First-principles data

Formula, System, Theory, Remark, Result
hydroxylated (101) face of α-cristobalite SiO2 with 4.9 OH nm⁻² present as single silanols, "band of the Si-O stretch of O bonded to Hf and Si (mixed with the Hf-O stretch of O bonded to Hf and Si; one mode per cell) at the reacting site before the step Hf-O-H* + SiMe3(NMe2) → Hf-O-SiMe3* + HNMe2 (earlier: HfCl4 binds at O-H and loses Cl as HCl, then H2O replaces the grafted group's Cl with OH, releasing HCl (three times)), lateral cell size 1.6 nm²", r2SCAN+rVV10, -, average bond length for the stretching mode 1.608 angstrom; Cartesian interatomic force constant along the bond 26.6 eV/Å²; proportion of the band due to the named motion 52 %
clean Mo(110), "band of the antisymmetric Mo-C stretch of C bonded to three Mo and O (mixed with the skeletal bend at C bonded to three Mo and O; one mode per cell) at the reacting site after the step Ru(dmbd)(CO)3 → Ru(dmbd)(CO)2* + CO* (dmbd = 2,3-dimethylbutadiene), lateral cell size 1.1 nm²", DFT (PBEsol), the product may have lower forms, average bond length for the stretching mode 2.304 angstrom
amorphous InGaZnO4 with 6.9 OH per nm², "band of the O-H stretch of hydrogen-bonded OH bonded to Ga (one mode per cell) at the reacting site before the step O-ZrCl3* + H2O → O-ZrCl2(OH)* + HCl (earlier: ZrCl4 binds at O-H and loses Cl as HCl), 1.2 nm² cell", rev-vdW-DF2, "one small patch, and a learned potential made the glass; other bonds also changed, which the equation doesn't show", average bond length for the stretching mode 0.982 angstrom
(2×1)-reconstructed Si(100) surface with each dimer capped by one NH2 and one H and all NH2 on the same side of the row, "band of the C-H stretch of CH2 bonded to C and N (the higher in wavenumber of 2 such; 3 modes per cell) at the reacting site after the step N-H* + Hf(NEtMe)4 → N-Hf(NEtMe)3* + HNEtMe, lateral cell size 1.2 nm²", rev-vdW-DF2, the product may have lower forms, average bond length for the stretching mode 1.107 angstrom